compound, symmetry, case, theory, remark, result, expt.
Sc2S3, Fddd, -1.2% biaxial strain in the (001) plane, r²SCAN+D3(BJ), doubtful, mean electron mass 0.44 electron masses, -
NaCN, Cc, at a pressure of 0.5 GPa, HSE06+BSE, -, binding energy of the lowest direct exciton 2.495 eV; energy of the lowest bright exciton 4.181 eV; refractive index at 589 nm with excitons 1.638, "NaCN (B1, Fm-3m) at ambient pressure: refractive index 1.452 (at 589 nm)"
Ag₉Cu₃Sn₄, Pm, (010) plane strained biaxially by -1.5%, SevenNet-0 (machine-learned potential), -, "energy relative to the unstrained cell 1.650 meV/atom; mean in-plane stress, positive in tension -0.975 GPa", -
InAlBSb₃, P1, ordered Cm structure with 71% unlike-atom pairs, PET-OMat-S (machine-learned potential), -, volume 27.6 Å³ per atom, -
Sc5C, R-3m, -, r2SCAN, -, volume 21.7 Å³ per atom, -
Na₂Li₂SrP₂, R3̄m, -, r2SCAN, -, lattice constant a 4.443 Å; lattice constant c 25.53 Å; density 2.390 g/cm³; mean distance to the nearest neighbour 2.764 Å, -
TaFe, Pm3̄m, uudd state, mTASK, -, calculated band gap 0.00 eV, -
matlockite-type BaFI, P4/nmm, -, PET-OMat-S (machine-learned potential), -, lowest optical phonon at the zone centre (negative if imaginary) 57.60 cm⁻¹, -
hexagonal CdTe, -, sheared by +4.5% between the [0001] and [112̄0] axes, Stillinger-Weber (force field), -, energy relative to the unstrained cell 3.069 meV/atom; shear stress 0.634 GPa, -
HfFeH, Pmma, -, SevenNet-l3i5 (machine-learned potential), without LO-TO splitting, top optical phonon 1393 cm⁻¹, -
LiTaO₃, P4/mbm, -, AM05, -, calculated band gap 2.28 eV, LiTaO3 (R3c): band gap 4.7 eV
Sr₂SnI₆, R3̄m, -, HSE06+D3, -, calculated band gap 2.43 eV, -
Fe₂Pt₃Ni₂, I4mm, -, EAM (force field), doubtful: it relaxed to a cell whose proportions differ from the given one's by over 8%, shear modulus (Hill average) 44.27 GPa; Young's modulus (Hill average) 122.8 GPa; elastic constant C11 282.8 GPa; elastic constant C12 180.5 GPa; elastic constant C13 194.0 GPa; elastic constant C33 174.4 GPa, -
Rb₂K₂HgP₂, R3̄m, -, PBEsol, -, mean electron mass 0.28 electron masses, -
Sr₃Sc₂O₇, I4/mmm, -, AM05, "doubtful: the average over energy may be far from the value at the Fermi level itself, and can even change the other way", density of states within about 0.4 eV of the Fermi level 0.912 states/eV per atom, -
R-phase BiFeO₃, -, -, r2SCAN, doubtful, hole mass (harmonic mean over directions) 1.559 m_e, -